| formula | system | method | remark | result |
|---|---|---|---|---|
| α-cristobalite SiO$_{2}$(101) surface with 4.9 single silanol groups/nm² | reaction Al-O-H* + LaCp3 → Al-O-La(C5H5)2* + CpH (next cycle's ligand exchange; following O-H* + AlMe3 → O-AlMe2* + CH4 and then O-AlMe2* + H2O → O-AlMe(OH)* + CH4 and then O-AlMe(OH)* + H2O → O-Al(OH)2* + CH4; the grafted Al is bonded to one O and one OH of the surface), 1.63 nm² cell | rev-vdW-DF2//r2SCAN+rVV10 | not checked against measurements; the reference surface relaxed to a lower form; the starting fragment isn't quite the equation's | adsorption energy prior to reaction (negative values indicate binding) -1.41 eV; E$_{rxn}$ (non-interacting reactants to non-interacting products) -0.78 eV; energy of reaction with all products still adsorbed, relative to the isolated reactants -1.60 eV; volatile by-product desorption energy 0.82 eV |
| Ge(110), with one H on each top Ge atom | etch step (*Ge)(*GeH)2Ge• + SF4(g) → (*Ge)(*GeH)2GeF + SF3(g) (the dangling bond taking F from SF4), 1.36 nm² cell | HSE06-D3(BJ)//r2SCAN+rVV10 | not checked against measurements | pre-reaction adsorption energy (negative = favorable) -0.30 eV |